First-principles data

Q: What does DFT-r2SCAN give for a self-localized hole in roquesite (copper indium sulfide) (remark: no self-trapped carrier was found)?
A: The E$_{trap}$ is 0.00 eV.

Q: What does DFT-r2SCAN give for the (100) half-Heusler PtTiGe surface (Pt-terminated, with TiGe beneath)?
A: The work function is 4.4 eV.

Task: estimate the DFT-HSE06 result for an indium atom occupying a cadmium lattice site (InCd) in cadmium tin phosphide chalcopyrite (remark: further charges may be stable).
Answer: charge-state transition level (0/1+) referenced to the VBM 1.20 eV and charge-state transition level (0/1+) under the CBM 0.00 eV

Task: estimate the DFT-r2SCAN result for the (001) Sn$_2$Ni$_2$La surface in I4/mmm, #139 (terminated by half a plane of La, with Sn beneath).
Answer: work function 2.7 eV

Task: estimate the DFT-HSE06 result for PtMgF$_6$ in C2/m, #12.
Answer: calculated single-layer band gap 4.70 eV

Q: What does r2SCAN+rVV10 give for Bi$_2$SeSI$_2$ in Pm, #6?
A: The area-normalized exfoliation energy is 12.1 meV/Å², the E$_{exf}$ per atom is 63 meV/atom and the exfoliation energy from a more stable stacking is 12.7 meV/Å².

Task: estimate the r2SCAN+rVV10 result for the (102) surface of MgBeTe2 in I-42d (ending in Te over Mg2Be2Te2, from the bulk band edges).
Answer: EA 3.3 eV

Task: estimate the DFT-r2SCAN result for a fluorine–nitrogen defect pair ($\mathrm{F_{C}}$–$\mathrm{N_{i}}$) in 4H-silicon carbide (remark: F_C–N_i(+2) can rearrange into a lower defect; F_C–N_i can rearrange into a lower defect).
Answer: charge-state transition level (1+/2+) referenced to the VBM -0.42 eV

Task: estimate the r2SCAN+rVV10 result for the (010) AlScSr$_2$Se$_5$ surface in Cmc2$_1$, #36 (terminated by half a plane of Se, with Se beneath, from the bulk band edges).
Answer: EA 4.5 eV

Task: estimate the DFT-r2SCAN result for a calcium–fluorine defect pair (CaZr–FO) in baddeleyite (zirconium oxide) (remark: the host may rearrange around Ca_Zr–F_O(+1)).
Answer: metastable charge-state transition level (0/1+) referenced to the VBM 0.63 eV

Q: What does r2SCAN with HSE06 band edges give for the hydrogen interstitial ($\mathrm{H_{i}}$) in WZnO$_3$F$_2$ in Cmcm, #63?
A: The N$_{unpaired}$ (q = +1) is 0.00, the N$_{unpaired}$ (q = 0) is 1 and the N$_{unpaired}$ (q = -1) is 0.00.

Task: estimate the DFT-r2SCAN result for the (100) Zn$_5$PtZr surface in P4/mmm, #123 (terminated by half a plane of Zn, with ZrPtZn$_2$ beneath).
Answer: displacement of surface zinc atoms away from the middle of the slab -0.31 Å

Task: estimate the DFT-HSE06 result for the hydrogen interstitial ($\mathrm{H_{i}}$) in WCu$_2$O$_4$ in P$\bar{1}$, #2.
Answer: charge-state transition level (0/1+) referenced to the VBM 1.20 eV, charge-state transition level (0/1+) under the CBM 1.14 eV, charge-state transition level (1-/0) referenced to the VBM 2.02 eV and charge-state transition level (1-/0) under the CBM 0.32 eV

Q: What does r2SCAN+rVV10 with HSE06 band edges give for Co on Ga's site in AgCd2GaSe4 in I-42m?
A: The zero-phonon transition energy for electron capture by the q = 0 defect is 0.86 eV, the relaxation energy for electron capture in charge state 0 is 0.14 eV, the PL peak position for radiative electron capture by the 0 charge state is 0.72 eV and the PL band width W(300 K) for electron capture by the 0 state is 0.20 eV.

Q: What does r2SCAN with HSE06 band edges give for a nitrogen atom occupying an oxygen lattice site (NO) in HfBi$_2$CaO$_6$ in R3, #146 (9b site (0.01, 0.42, 0.78), under growth conditions most favorable to the defect)?
A: The formation energy with the Fermi level at midgap is 2.77 eV.

Q: What does RPA+ on HSE06's orbitals give for diffusion of interstitial tungsten in Al$_2$O$_3$ (aluminium oxide) (corundum, q = +2, unpaired electrons: 2) (remark: 1 of the search's elastic bands or relaxations gave no result, which could hide a lower path; this method missed its lab check)?
A: The migration barrier along [0 0 1] is 3.93 eV.

Q: What does DFT-r2SCAN give for the (110) perovskite NiLiH$_3$ surface (terminated by 2 H, with LiNiH beneath and, on the other side, LiNiH-terminated, with 2 H beneath)?
A: The surface energy γ̄ (mean of top and bottom surfaces) is 1.24 J/m² and the mean tensile surface stress averaged over in-plane directions is 1.2 N/m.

Task: estimate the DFT-r2SCAN result for the (10$\bar{1}$1) PdCoSb$_2$ surface in P$\bar{3}$m1, #164 (Sb-terminated, with Pd beneath).
Answer: work function 4.6 eV

Task: estimate the r2SCAN with HSE06 band edges result for a missing arsenic atom (VAs) in chalcopyrite Ga$_2$AsP (under the most favorable growth conditions for the defect) (remark: further charges may be stable).
Answer: formation energy (charge -3, Fermi level at VBM) 7.30 eV

Task: estimate the r2SCAN+rVV10 result for PbP$_2$F$_{12}$ in P$\bar{4}$m2, #115.
Answer: area-normalized exfoliation energy 9.4 meV/Å², E$_{exf}$ per atom 18 meV/atom and depth of the monolayer valence band maximum below the vacuum level 10.51 eV

Task: estimate the r2SCAN with HSE06 band edges result for a missing nitrogen atom (VN) in 4H-aluminum nitride (lattice site 2a (0 0 0.31), growth environment most favourable for its incorporation).
Answer: formation energy (charge -3, Fermi level at VBM) 19.41 eV

Q: What does DFT-HSE06 give for the (010) surface of monticellite (CaMgSiO4) in Pnma (ending in half a plane of Mg over O, from the bulk band edges)?
A: The VBM depth below vacuum is 6.5 eV.

Task: estimate the DFT-HSE06 result for the (210) surface of MgCd3O4 in P-43m (ending in Cd (out of MgCd) over O, half a plane of Cd and O, from the bulk band edges).
Answer: EA 4.2 eV

Task: estimate the DFT-r2SCAN result for the (100) SnCaSiO$_5$ surface in C2/c, #15 (O-terminated, with O and CaSnSiO beneath).
Answer: surface energy 0.8 J/m²